Calculated properties

Calculations on the P_As defect in ordered In0.75Al0.25As [P-43m, no. 215] (alloy with ordered site occupancies) with r2SCAN+rVV10 with HSE06 band edges yield a single stable charge state of the dopant of 0.00 e. With DFT-HSE06, we obtain for the K_i defect in alpha-Si3N4 (remark: the carriers may be the host's own; a lower state may be missing; a further charge may be stable; this method missed its lab check) a single stable charge state of the dopant of 1 e. Calculations on the Ga_Al defect in cubic AlP with r2SCAN with HSE06 band edges yield a single stable charge state of the dopant of 0.00 e. With r2SCAN+rVV10 with HSE06 band edges, we obtain for the Cr_In defect in InSb (remark: a further charge may be stable; this method missed its lab check) a single stable charge state of the dopant of 0.00 e. Calculations on the Pd_i defect in ordered Ge0.25Si0.75 [P-4m2, no. 115] (alloy with ordered site occupancies) with DD-RSH-CAM (remark: a lower state may be missing; a further charge may be stable; this method missed its lab check) yield a single stable charge state of the dopant of 0.00 e. Calculations on the Hf_Ge defect in argutite (GeO2) with r2SCAN with HSE06 band edges yield a single stable charge state of the dopant of 0.00 e. With DD-RSH-CAM, we obtain for the Li_i defect in paratellurite (TeO2) (remark: the carriers may be the host's own; a lower state may be missing; a further charge may be stable; this method missed its lab check) a single stable charge state of the dopant of 1 e. Calculations on the Ar_i defect in AlAs with DD-RSH-CAM (remark: a lower state may be missing; this method missed its lab check) yield a single stable charge state of the dopant of 0.00 e. With DD-RSH-CAM, we obtain for Na on In's site in wurtzite InN [P63mc] (remark: a further charge may be stable; this method missed its lab check) a single stable charge state of the dopant of 0.00 e. With DFT-HSE06, we obtain for the K_i defect in HfSiO4 [I41/amd, no. 141] (remark: a lower state may be missing; the carriers may be the host's own; a further charge may be stable; this method missed its lab check) a single stable charge state of the dopant of 1 e. Calculations on the Na_i defect in HfO2 [P42/nmc, no. 137] with DFT-HSE06 (remark: the carriers may be the host's own; a lower state may be missing; a further charge may be stable; this method missed its lab check) yield a single stable charge state of the dopant of 1 e. Calculations on the Pb_Sn defect in α-SnO with DFT-HSE06 (remark: this method missed its lab check) yield a single stable charge state of the dopant of 0.00 e. Calculations on the Al_As defect in α-As2Te3 [C2/m, no. 12] (Wyckoff position 4i, 6-fold coordinated by Te, average bond length 2.88 Å) with DD-RSH-CAM (remark: a further charge may be stable; this method missed its lab check) yield a single stable charge state of the dopant of 0.00 e.